DFT results

When MgRbPO4 (Pnma) is calculated with r2SCAN shifted to the HSE06 gap, the absorption threshold for vertical transitions at α = 1 μm⁻¹ is 7.60 eV, the calculated E_onset − E_g is 1.60 eV, the absorption threshold for vertical transitions at α = 10 μm⁻¹ is 8.11 eV, the absorption coefficient at 589 nm from direct transitions is 0.00 per μm and the ideal solar cell efficiency for a 0.5 μm thick absorber with direct absorption only is 0.0 %.
When MnGe3Cl8 (P1) is calculated with r2SCAN+U+rVV10 shifted to the HSE06 gap, the absorption threshold for vertical transitions at α = 1 μm⁻¹ is 3.86 eV, the calculated E_onset − E_g is 0.00 eV, the absorption threshold for vertical transitions at α = 10 μm⁻¹ is 4.01 eV, the absorption coefficient at 589 nm from direct transitions is 0.00 per μm and the ideal solar cell efficiency for a 0.5 μm thick absorber with direct absorption only is 0.1 %.
When BaPF7 (P-1) is calculated with r2SCAN shifted to the HSE06 gap, the absorption threshold for vertical transitions at α = 1 μm⁻¹ is 9.27 eV, the calculated E_onset − E_g is 0.59 eV, the absorption threshold for vertical transitions at α = 10 μm⁻¹ is 10.82 eV, the absorption coefficient at 589 nm from direct transitions is 0.00 per μm and the ideal solar cell efficiency for a 0.5 μm thick absorber with direct absorption only is 0.0 %.
When RbNaGa2Br8 (R-3) is calculated with r2SCAN+rVV10 shifted to the HSE06 gap, the absorption threshold for vertical transitions at α = 1 μm⁻¹ is 4.81 eV, the calculated E_onset − E_g is 0.02 eV, the absorption threshold for vertical transitions at α = 10 μm⁻¹ is 5.26 eV, the absorption coefficient at 589 nm from direct transitions is 0.00 per μm and the ideal solar cell efficiency for a 0.5 μm thick absorber with direct absorption only is 0.0 %.
We ran r2SCAN+U shifted to the HSE06 gap on SrLaMnNbO6 (Pc) and found that its absorption threshold for vertical transitions at α = 1 μm⁻¹ is 3.53 eV, its calculated E_onset − E_g is 0.11 eV, its absorption threshold for vertical transitions at α = 10 μm⁻¹ is 3.77 eV, its absorption coefficient at 589 nm from direct transitions is 0.00 per μm and its ideal solar cell efficiency for a 0.5 μm thick absorber with direct absorption only is 1.2 %.
We ran r2SCAN shifted to the HSE06 gap on NaGdS2O8 (P21/m) and found that its absorption threshold for vertical transitions at α = 1 μm⁻¹ is 7.37 eV, its calculated E_onset − E_g is 0.21 eV, its absorption threshold for vertical transitions at α = 10 μm⁻¹ is 9.59 eV, its absorption coefficient at 589 nm from direct transitions is 0.00 per μm and its ideal solar cell efficiency for a 0.5 μm thick absorber with direct absorption only is 0.0 %.
We ran r2SCAN shifted to the HSE06 gap on RbCuZnS2 (Cmme) and found that its absorption threshold for vertical transitions at α = 1 μm⁻¹ is 3.64 eV, its calculated E_onset − E_g is 0.27 eV, its absorption threshold for vertical transitions at α = 10 μm⁻¹ is 4.11 eV, its absorption coefficient at 589 nm from direct transitions is 0.00 per μm and its ideal solar cell efficiency for a 0.5 μm thick absorber with direct absorption only is 0.9 %.
We ran r2SCAN shifted to the HSE06 gap on Ca6N3Br2F (P-3m1) and found that its absorption threshold for vertical transitions at α = 1 μm⁻¹ is 3.33 eV, its calculated E_onset − E_g is 0.03 eV, its absorption threshold for vertical transitions at α = 10 μm⁻¹ is 3.67 eV, its absorption coefficient at 589 nm from direct transitions is 0.00 per μm and its ideal solar cell efficiency for a 0.5 μm thick absorber with direct absorption only is 2.1 %.
We ran r2SCAN+rVV10 shifted to the HSE06 gap on PuLiRb2Br6 (P21/c) and found that its absorption threshold for vertical transitions at α = 1 μm⁻¹ is 3.73 eV, its calculated E_onset − E_g is 0.28 eV, its absorption threshold for vertical transitions at α = 10 μm⁻¹ is 5.92 eV, its absorption coefficient at 589 nm from direct transitions is 0.00 per μm and its ideal solar cell efficiency for a 0.5 μm thick absorber with direct absorption only is 0.3 %.
We ran r2SCAN shifted to the HSE06 gap on margarite-2M1 (CaAl4Si2O12H2) and found that its absorption threshold for vertical transitions at α = 1 μm⁻¹ is 6.80 eV, its calculated E_onset − E_g is 0.20 eV, its absorption threshold for vertical transitions at α = 10 μm⁻¹ is 8.28 eV, its absorption coefficient at 589 nm from direct transitions is 0.00 per μm and its ideal solar cell efficiency for a 0.5 μm thick absorber with direct absorption only is 0.0 %.
When Cs5AsO4F2 (Amm2) is calculated with r2SCAN+rVV10 shifted to the HSE06 gap, the absorption threshold for vertical transitions at α = 1 μm⁻¹ is 5.84 eV, the calculated E_onset − E_g is 0.84 eV, the absorption threshold for vertical transitions at α = 10 μm⁻¹ is 6.78 eV, the absorption coefficient at 589 nm from direct transitions is 0.00 per μm and the ideal solar cell efficiency for a 0.5 μm thick absorber with direct absorption only is 0.0 %.
When TmTbK2O4 (P2/m) is calculated with r2SCAN shifted to the HSE06 gap (remark: 4f levels left out), the absorption threshold for vertical transitions at α = 1 μm⁻¹ is 5.74 eV, the calculated E_onset − E_g is 0.22 eV, the absorption threshold for vertical transitions at α = 10 μm⁻¹ is 5.92 eV, the absorption coefficient at 589 nm from direct transitions is 0.00 per μm and the ideal solar cell efficiency for a 0.5 μm thick absorber with direct absorption only is 0.0 %.
We ran r2SCAN+rVV10 shifted to the HSE06 gap on C12H16N2O4S2 (P21) and found that its absorption threshold for vertical transitions at α = 1 μm⁻¹ is 3.65 eV, its calculated E_onset − E_g is 0.04 eV, its absorption threshold for vertical transitions at α = 10 μm⁻¹ is 4.21 eV, its absorption coefficient at 589 nm from direct transitions is 0.00 per μm and its ideal solar cell efficiency for a 0.5 μm thick absorber with direct absorption only is 0.6 %.
When Pb2Te2O7 (Cm) is calculated with r2SCAN shifted to the HSE06 gap, the absorption threshold for vertical transitions at α = 1 μm⁻¹ is 3.71 eV, the calculated E_onset − E_g is 0.22 eV, the absorption threshold for vertical transitions at α = 10 μm⁻¹ is 3.84 eV, the absorption coefficient at 589 nm from direct transitions is 0.00 per μm and the ideal solar cell efficiency for a 0.5 μm thick absorber with direct absorption only is 0.5 %.
We ran r2SCAN+U shifted to the HSE06 gap on FeLi6O4 (P42/nmc) and found that its absorption threshold for vertical transitions at α = 1 μm⁻¹ is 3.52 eV, its calculated E_onset − E_g is 0.60 eV, its absorption threshold for vertical transitions at α = 10 μm⁻¹ is 6.10 eV, its absorption coefficient at 589 nm from direct transitions is 0.00 per μm and its ideal solar cell efficiency for a 0.5 μm thick absorber with direct absorption only is 1.2 %.
We ran r2SCAN shifted to the HSE06 gap + spin-orbit coupling on BaPb2C2O6F2 (R-3m) and found that its absorption threshold for vertical transitions at α = 1 μm⁻¹ is 5.05 eV, its calculated E_onset − E_g is 0.03 eV, its absorption threshold for vertical transitions at α = 10 μm⁻¹ is 5.05 eV, its absorption coefficient at 589 nm from direct transitions is 0.00 per μm and its ideal solar cell efficiency for a 0.5 μm thick absorber with direct absorption only is 0.0 %.